{"compound": "PtGaSi", "space_group": "P4/nmm", "system": "neutral Si vacancy, 24-atom cell, from the pure elements", "method": "r²SCAN", "formation energy [eV]": 0.96}
{"compound": "LaTl5S4", "space_group": "P-1", "system": "neutral S vacancy (next to 2 La and 4 Tl), 30-atom cell, from the pure elements", "method": "HSE06", "remark": "doubtful: it includes the strain energy of another functional's geometry", "formation energy [eV]": 3.11}
{"compound": "CoTeBr", "space_group": "No. 59", "system": "neutral vacancy on the bromine sublattice, pure-element reservoirs, 24-atom supercell", "method": "rVV10", "formation energy [eV]": 2.19}
{"compound": "Sr₂IrRh₄Sb₃", "space_group": "No. 115", "system": "neutral vacancy on the antimony sublattice (5-fold site), pure-element reservoirs, 30-atom supercell", "method": "r²SCAN+SOC", "remark": "doubtful: it includes the strain energy of another functional's geometry", "formation energy [eV]": 3.78}
{"compound": "Rb2NbBr4I2", "space_group": "I4/mmm", "system": "neutral I vacancy, 36-atom cell, from the pure elements", "method": "PET-OMat-S (machine-learned potential)", "formation energy [eV]": 1.38}
{"compound": "ceria (ceric oxide)", "space_group": "No. 225", "system": "neutral interstitial oxygen, 48-atom host supercell, O-rich regime", "method": "HSE06", "remark": "doubtful: it includes the strain energy of another functional's geometry", "formation energy [eV]": 1.98}
{"compound": "Bi₂InSe₄I", "space_group": "No. 12", "system": "neutral krypton in an interstitial position, pure-element reservoirs, 24-atom supercell", "method": "SevenNet-0 (machine-learned potential)", "formation energy [eV]": 2.37}
{"compound": "TiNbWRu", "space_group": "No. 47", "system": "neutral vacancy on the ruthenium sublattice, pure-element reservoirs, 32-atom supercell", "method": "HSE06", "remark": "doubtful: it includes the strain energy of another functional's geometry", "formation energy [eV]": 4.22}
{"compound": "Cu₇Sn", "space_group": "No. 225", "system": "neutral copper antisite on the tin site, 32-atom host supercell, Sn-rich regime", "method": "PET-MAD-S 1.6 (machine-learned potential)", "formation energy [eV]": -0.66}
{"compound": "Ca₂Mg₃Ga", "space_group": "No. 166", "system": "neutral vacancy on the magnesium sublattice, pure-element reservoirs, 24-atom supercell", "method": "HSE06", "remark": "doubtful: it includes the strain energy of another functional's geometry", "formation energy [eV]": 0.93}
{"compound": "PbSn₂Te₃", "space_group": "No. 71", "system": "neutral vacancy on the tellurium sublattice (site 1 of 2), pure-element reservoirs, 30-atom supercell", "method": "PET-OMat-S (machine-learned potential)", "formation energy [eV]": 1.94}
{"compound": "MgVO₂", "space_group": "No. 12", "system": "neutral vacancy on the vanadium sublattice, pure-element reservoirs, 32-atom supercell", "method": "r²SCAN", "formation energy [eV]": 0.47}
{"compound": "BaLa₂Se₃", "space_group": "No. 164", "system": "neutral barium antisite on the lanthanum site, pure-element reservoirs, 24-atom supercell", "method": "r²SCAN", "formation energy [eV]": 0.06}
{"compound": "LaRh₂P₂", "space_group": "No. 154", "system": "neutral interstitial phosphorus, pure-element reservoirs, 30-atom supercell", "method": "SCAN+rVV10", "remark": "doubtful: it includes the strain energy of another functional's geometry", "formation energy [eV]": 1.30}
{"compound": "Ge₅Si", "space_group": "No. 155", "system": "neutral interstitial silicon, 48-atom host supercell, Ge-rich regime", "method": "PBEsol", "formation energy [eV]": 2.80}
{"compound": "Cd₃HgZn₃S₇", "space_group": "No. 160", "system": "neutral vacancy on the sulfur sublattice (site 3 of 7), pure-element reservoirs, 42-atom supercell", "method": "PBEsol", "formation energy [eV]": 1.78}
{"compound": "CaAu", "space_group": "Cmcm", "system": "neutral Au vacancy, 24-atom cell, Au-rich", "method": "LDA", "remark": "doubtful: it includes the strain energy of another functional's geometry", "formation energy [eV]": 1.58}
{"compound": "Nb4InSiC2", "space_group": "P-6m2", "system": "neutral In vacancy, 32-atom cell, from the pure elements", "method": "r²SCAN", "formation energy [eV]": 2.38}
{"compound": "Ir₂Ni", "space_group": "No. 62", "system": "neutral vacancy on the iridium sublattice (site 2 of 2), 24-atom host supercell, Ir-rich regime", "method": "vdW-DF3-opt2", "remark": "doubtful: it includes the strain energy of another functional's geometry", "formation energy [eV]": 1.52}
{"compound": "HgZnSeTe", "space_group": "P1", "system": "neutral Se vacancy (next to 2 Hg and 2 Zn), 32-atom cell, from the pure elements", "method": "r²SCAN", "formation energy [eV]": 2.16}
{"compound": "In4Se3S", "space_group": "P-3m1", "system": "neutral Se vacancy (site 2 of 3), 48-atom cell, from the pure elements", "method": "r²SCAN+rVV10", "formation energy [eV]": 2.56}
{"compound": "LiInP₂O₇ (lithium indium pyrophosphate)", "space_group": "No. 4", "system": "neutral interstitial lithium, pure-element reservoirs, 44-atom supercell", "method": "optB88-vdW", "remark": "doubtful: it includes the strain energy of another functional's geometry", "formation energy [eV]": -0.94}
{"compound": "Pb₅SnSe₃Te₃", "space_group": "No. 8", "system": "neutral vacancy on the selenium sublattice (site 1 of 3), pure-element reservoirs, 36-atom supercell", "method": "MACE-MPA-0 (machine-learned potential)", "formation energy [eV]": 1.93}
{"compound": "CdAl₂Te₄", "space_group": "No. 111", "system": "neutral vacancy on the aluminum sublattice, pure-element reservoirs, 28-atom supercell", "method": "HSE06", "remark": "doubtful: it includes the strain energy of another functional's geometry", "formation energy [eV]": 3.25}